Ge(100)-(2×1) with SH- and H-capped dimer ends, the SH ends all on one side of the row, recoil ejection of H from the surface, single trajectory, H bonded to 1 surface Ge atom and 0.89 Å lower than the highest atom, given 3.314 eV of kinetic energy along the outward normal, 1.28 nm² supercell, T = 0 K / r2SCAN molecular dynamics / spin moment inside the atomic spheres of the hydrogen at 2.26 fs 0.00 μ_B / spin moment inside the atomic spheres of the hydrogen at 5.28 fs 0.00 μ_B / spin moment inside the atomic spheres of the hydrogen at 9.8 fs 0.33 μ_B / spin moment inside the atomic spheres of the hydrogen at 16.14 fs 0.36 μ_B
(101) surface of α-cristobalite SiO₂ with 4.9 Q³ silanols/nm², band of the torsion of CH3 bonded to C (one mode per cell) at the reacting site after the step O-H* + Si(nPr)Cl3 → O-Si(nPr)Cl2* + HCl, slab model with a cell area of 1.6 nm² / r2SCAN+rVV10 (remark: not checked against measurements; the product may have lower forms; less sure, as it couples to atoms that were held) / IR intensity per cell with the field normal to the surface 0.1 km/mol
reaction Ir(cod)(Cp)* → Ir(Cp)* + cod* on Ir(111) precovered with 7.4 O per nm², 1.61 nm² cell, cod: 1,5-cyclooctadiene / rev-vdW-DF2 (remark: this method missed its lab check on clean surfaces' barriers; DFT didn't follow the whole path; the clean surface's value is doubtful) / ETS(covered) − ETS(clean), both relative to the gas phase -0.55 eV
MgO, Ga_Mg–Ga_Mg pair, charge +1, spin 1/2, about C2v symmetry, nucleus: O with 1 Ga at 2.04 Å and 5 Mg at 2.11 to 2.19 Å, 4.74 Å from the atom with the most spin, mean of 2 alike / HSE06 (remark: this charge is never the stable one) / isotropic ¹⁷O HFCC -10.5 MHz / ¹⁷O dipolar hyperfine coupling T (A∥ = a_iso + 2T) -0.50 MHz / ¹⁷O quadrupole coupling constant -2.47 MHz / ηQ 0.07 / integrated spin magnetization in the atom's Voronoi volume 0.004 electrons / Ns↑ − Ns↓ in the atom's PAW sphere 0.001 electrons
SiGe (F-43m) with Mn on 6.25% of the Ge sites (1.5×10²¹ cm⁻³), ordered alloy, periodic array of neutral dopants, at the undoped r2SCAN lattice, no spin-orbit coupling / HSE06 on r2SCAN geometries (remark: not checked against measurements; its carriers are neither clearly free nor bound) / undoped-host L-valley offset EL − Ec 0.426 eV
AlN, V_Al–Mg_Al pair, charge 0, spin 1, about Cs symmetry, nucleus: N with 3 Al at 1.89 to 1.90 Å, with the most spin / r2SCAN on HSE06 geometries (remark: the ground state is unsure; may be spin-contaminated) / ¹⁴N nuclear quadrupole coupling constant 5.60 MHz / integrated spin magnetization in the atom's Voronoi volume 0.832 electrons
WSi2 in I4/mmm, Ir on W's site / PBEsol on r2SCAN geometries (remark: not checked against measurements; may not be converged with the cell's size) / defect formation energy of dissolved Ir, chemical potentials fixed by bulk Ir and bulk W 1.22 eV
amorphous In-Ga-Zn-O (In:Ga:Zn = 2:2:1), O atom (neighbours Ga at 1.85 Å (which has 4 O), Ga at 1.99 Å (6 O), In at 2.07 Å (6 O)), quenched configuration 7, free of defects, after an energy-lowering rearrangement, broadening width 1 eV, measured ZnO peak used as the energy calibration standard / LAK with a full core hole on r2SCAN geometries (remark: not checked against measurements; a learned potential made the glass) / σ_peak (O K-edge absorption, 1st of 4 peaks) 1.01 Mb / O K-edge XANES peak height (absolute cross section, 2nd of 4 peaks) 0.73 Mb / maximum cross-section of the 3rd of 4 peaks in the O K-edge absorption spectrum 0.62 Mb / O K-edge XAS peak cross-section (peak 4 of 4) 0.37 Mb
ZnTe, Co_Zn center, charge-state-specific ground-state geometry / r²SCAN (remark: not checked against measurements) / defect relaxation volume for q = 0 -3.8 Å³ / formation energy sensitivity to equibiaxial tensile strain in the (001) plane for the defect with charge 0, ∂E_form/∂ε 11 meV/% / slope of defect formation energy vs. axial tensile strain, uniaxial stress in the [110] direction, q = 0 5 meV/%
PdSi in Pnma, #62, isolated [010] nanowire with a diameter of 1.36 nm, made, Pd₁₇Si₁₇ per period, 34 atoms in total / r²SCAN / broken-bond fraction of the ideal bulk-truncated structure (bulk bonds ≤ 2.93 Å) 20 % / fraction of undercoordinated atoms in the ideal bulk-cut structure 53 %
MoF₆(ads) → MoF₅(ads) + F(ads) on Mo(110) at an O precoverage of 10.7 nm⁻², periodic surface cell of 1.12 square nanometres / RPBE//rev-vdW-DF2 (remark: the layer has a lower arrangement that the search missed; the layer rearranges into a higher form than its reference, and a lower one may exist; any barrier to entering the layer is left out) / transition-state level on the energy profile, with the gas-phase reactant as zero 0.20 eV
A-La₂O₃, Sr_La–F_O pair, charge 0, on the O site with 6 La at 2.73 Å, atom: F with 5 La at 2.78 to 2.83 Å, 1 Sr at 2.80 Å and 6 O at 3.06 to 3.15 Å, part of the defect / r²SCAN / ground-state Bader charge of F -0.86 e